Calculated properties

O4 Sn1 Ti1 (space group Cmm2, no. 35); r²SCAN+rVV10; lowest exciton binding energy including phonon screening: 0.0346 eV; radius of the lowest-energy exciton including ionic screening: 7.2 Å; ionic-screening reduction in Eb relative to its value with electronic screening only (lowest exciton, direct or indirect): 87 %; ħω_ph at 90% of cumulative ionic screening: 100 meV